First-principles data

K6HF5 (space group C2/m); r2SCAN; average Bader charge of K: 0.85 e; average Bader charge of H: -0.76 e; average Bader charge of F: -0.87 e
Sr3Mg2In3 (space group Cmcm); r2SCAN; principal component of the electric field gradient at the magnesium site: 0.59 ×10²¹ V/m²; EFG asymmetry (Mg): 0.83; Mg quadrupolar coupling constant CQ (absolute value): 2.84 MHz; highest ν_NQR(Mg): 0.772 MHz
TiTaGe2As2 (space group P4mm); r2SCAN; average atomic basin volume of titanium from Bader analysis: 10.2 Å3; average atomic basin volume of tantalum from Bader analysis: 14.2 Å3; average atomic basin volume of germanium from Bader analysis: 17.1 Å3; average atomic basin volume of arsenic from Bader analysis: 20.8 Å3
CaV2Ru3 (space group P4/mmm); r2SCAN; Im ε_inter at ħω = 0.5 eV: 43; Im ε_inter at ħω = 0.75 eV: 54; Im ε_inter at ħω = 1 eV: 48; Im ε_inter at ħω = 1.25 eV: 49; Im ε_inter at ħω = 1.5 eV: 36; Im ε_inter at ħω = 2 eV: 41
LaMg2GeN (space group Cmcm); r2SCAN; 5d orbital population per La atom (occupied states): 1.7; occupied La 5d band center relative to the Fermi level: -3.04 eV; 4f orbital population per La atom (occupied states): 0.2; occupied La 4f band center relative to the Fermi level: -2.23 eV; 4s orbital population per Ge atom (occupied states): 1.6; occupied Ge 4s band center relative to the Fermi level: -8.87 eV
Bi3CuO6 (space group P2/m); r2SCAN; hole band mass in a direction inclined at 21° to [100]: 1.9 mₑ; effective hole mass along a direction tilted 21° from the normal to the a–b plane: 3.1 mₑ; effective mass of holes in the b direction: 5.2 mₑ
LaInO (space group P4/nmm); r2SCAN; bulk elastic modulus: 57 GPa
Co2WAl (space group P4/mmm); r2SCAN; 3d orbital population per Co atom (occupied states): 7.9; occupied Co 3d band center relative to the Fermi level: -2.62 eV; 5d orbital population per W atom (occupied states): 5.0; occupied W 5d band center relative to the Fermi level: -3.22 eV; 3p orbital population per Al atom (occupied states): 2.5; occupied Al 3p band center relative to the Fermi level: -4.49 eV
LaPd4As2 (space group Cmmm); r2SCAN; reflectance at a wavelength of 450 nm: 47 %; reflectance at a wavelength of 550 nm: 46 %; reflectance at a wavelength of 633 nm: 50 %; reflectance at a wavelength of 650 nm: 50 %
Pt2GaCrO8 (space group Cmmm); r2SCAN; density of states at the Fermi level: 0.30 per eV per atom
RuZn15 (space group P-6m2); r2SCAN; Ru 4d projected DOS at the Fermi level (states/eV per Ru atom): 1.09; Zn 3d projected DOS at the Fermi level (states/eV per Zn atom): 0.008
La2GeTe (space group R-3m); r2SCAN+rVV10; C11: 101 GPa; C12: 30.4 GPa; C13: 40.8 GPa; C33: 88.1 GPa; C44: 46.9 GPa; C14: 18.2 GPa
V2NiIr9 (space group P4/mmm); r2SCAN; Ni-projected spin moment magnitude from a calculation with spin-orbit coupling: 0.36 μB
FeRh4Ir4 (space group I4/mmm); r2SCAN; average volume per atom: 13.8 Å³/atom
C15H18BrNO3 (space group P21); r2SCAN+rVV10; 2p orbital population per N atom (occupied states): 1.9; centroid of the occupied N 2p PDOS (E_VBM = 0): -7.87 eV; 4p orbital population per Br atom (occupied states): 5.0; centroid of the occupied Br 4p PDOS (E_VBM = 0): -2.05 eV
Ni2Sn3 (space group P6_3/mmc); r2SCAN; average Bader charge of Ni: -0.48 e; average Bader charge of Sn: 0.32 e
CaSeO4 (space group Cmcm); r2SCAN; closest Se–O contact distance: 1.64 angstrom; closest Ca–O contact distance: 2.34 angstrom
KBBr3 (space group P2_1/c); r2SCAN+rVV10; nearest-neighbour B–B distance: 1.70 angstrom; closest B–Br contact distance: 2.06 angstrom; closest K–Br contact distance: 3.32 angstrom
ScAg8Al4 (space group I4/mmm); r2SCAN; density of states at the Fermi level: 0.37 per eV per atom
CdSiTeO6 (space group P-31c); r2SCAN shifted to the HSE06 gap; index of refraction at 589 nm for light polarized perpendicular to the c-axis: 1.92; refractive index n in the crystallographic c direction at λ = 589 nm: 1.84
PrMgPt (space group P-62m); r2SCAN; reflectance at a wavelength of 450 nm: 47 %; reflectance at a wavelength of 550 nm: 63 %; reflectance at a wavelength of 633 nm: 59 %; reflectance at a wavelength of 650 nm: 58 %
Mo2CuGa5 (space group P-4m2); r2SCAN; Cu quadrupolar coupling constant CQ (absolute value): 15.4 MHz; highest ν_NQR(Cu): 7.70 MHz
Cs2PbThS4 (space group P2/m); r2SCAN+rVV10; B/G: 1.88; longitudinal speed of sound: 3.58 km s⁻¹; S-wave velocity VS: 2.00 km s⁻¹; mean sound velocity vm: 2.22 km s⁻¹; characteristic Debye temperature Θ: 209 K; κL,min: 0.42 W/m-K
tetragonal YC2 (space group I4/mmm); r2SCAN; unscreened Drude plasma energy: 6.97 eV; lowest principal unscreened plasma frequency: 6.41 eV; lowest volume plasmon energy Ep: 3.38 eV; interband absorption onset energy: 4.07 eV; width Δ(ħω) of the transparency band above the plasmon: 0.69 eV; plasmonic quality factor −ε1/ε2 at 633 nm: 11